HSE06 hybrid DFT predicts that La on Al's site next to a vacancy of O in alpha-Al2O3 (space group R-3c) (net spin 1 μB at charge +3 and 0 μB at charge +2) has a configuration coordinate displacement ΔQ for the +3/+2 transition of 1.61 amu^½ Å and a largest shift in atomic position between the relaxed +3 and +2 charge states of 0.16 angstrom.

transition-state theory on PBEsol with r²SCAN+rVV10's prefactor predicts that a single Ag adatom on bare GaAs(110) (remark: the same calculation in r2SCAN+rVV10 missed its lab check on barriers; the prefactor is assumed, and may be tenfold off; only a scale, as the barrier is under 3 kT) has an adatom hop rate per path along the easy diffusion direction at 100 °C of 8.3e+10 s⁻¹, an adatom hop rate per path along the easy diffusion direction at 250 °C of 1.8e+11 s⁻¹ and an adatom hop rate per path along the easy diffusion direction at 400 °C of 2.8e+11 s⁻¹.

r²SCAN+rVV10//rev-vdW-DF2 gives the conversion of adsorbed CH2CHCH2 and adsorbed oxygen into adsorbed CH2CCH2 and adsorbed OH on Pt(111) (remark: the same calculation in rev-vdW-DF2 missed its lab check) an energy barrier measured from the isolated adsorbed reactants of 1.71 eV.

HSE06 hybrid DFT predicts that Ge on Si's site next to a vacancy of C in 4H-SiC (space group P63mc) (in its lowest form at each charge) (remark: not checked against measurements) has a minimum principal component of the elastic dipole tensor for q = 0 (positive = expansive) of -9.6 eV, a middle principal value of the elastic dipole tensor Pij at q = 0 (positive = expands the crystal) of -5.7 eV and a P1 in the 0 charge state (elastic dipole principal values ordered P1 ≥ P2 ≥ P3, positive for dilatation of the crystal) of 16.8 eV.

r²SCAN + T-matrix gives Mg_Hf in monoclinic hafnium oxide (charge -2) (remark: not checked against measurements; the defect's scattering is probably a little low; a charged defect's resonance can depend on the cell's size; the host's anharmonic force constants fit less well than usual) a lowest resonance frequency in phonon scattering from the phase shifts, including broad resonances of 4.6 THz.

RPBE predicts that Mo impurity at the Sigma 3 (112) symmetric tilt boundary about [1-10] in bcc W (one solute atom per 0.74 nm²) (remark: the same calculation in r2SCAN missed its lab check) has a solute segregation energy to the lowest-energy site from a substitutional site in bulk W (negative if bound) of -0.04 eV.

ωB97M-V//ωB97X-D3(BJ) gives the gas-phase abstraction W((CH3)3CN)2(N(CH3)2)2 + CH3 → W((CH3)3CN)2(CH3NCH2)(N(CH3)2) + CH4 (remark: this method missed its lab check on transition metals' reaction enthalpies) an enthalpy change of the reaction at 298 K of -64.5 kJ mol⁻¹, a reaction Gibbs free energy (T = 100 °C, p = 1 bar) of -68.0 kJ mol⁻¹, a reaction Gibbs free energy (T = 200 °C, p = 1 bar) of -68.8 kJ mol⁻¹, a reaction Gibbs free energy (T = 300 °C, p = 1 bar) of -69.5 kJ mol⁻¹ and a reaction Gibbs free energy (T = 400 °C, p = 1 bar) of -70.2 kJ mol⁻¹.

r2SCAN meta-GGA predicts that C on O's site next to S on O's site in β-Ga2O3 (space group C2/m) (charge 0, on the O site with 3 Ga at 1.84 to 1.94 Å, atom: S with 1 C at 1.78 Å and 3 Ga at 2.23 to 2.29 Å, part of the defect) has a S Bader charge q (ground state) of -0.56 e.